First-principles data

PdSiSe (space group Pca21), (010) surface by r2SCAN → ionization energy 5.69 eV
SrYBi3Nb2O11Te (space group P21), (001) surface by r2SCAN → ionization energy 6.07 eV
orthorhombic Sc2Te3 (scandium telluride) (space group Fddd), (001) facet by r2SCAN → ionization energy 5.20 eV
trigonal ordered PbAs0.25P0.75(0001) surface (space group P-3) by r2SCAN+rVV10 → ionization energy 4.32 eV
rhombohedral TaNS(0001) surface (space group R-3m) by r2SCAN → ionization energy 6.69 eV
orthorhombic CoFe2Se2S(001) surface (space group Pmmn) by r2SCAN → ionization energy 5.26 eV
gamma-AgI(110) surface by r2SCAN+rVV10 → ionization energy 6.15 eV
HgZn3Te4 (space group I-42m), (102) surface by r2SCAN+rVV10 → ionization energy 5.33 eV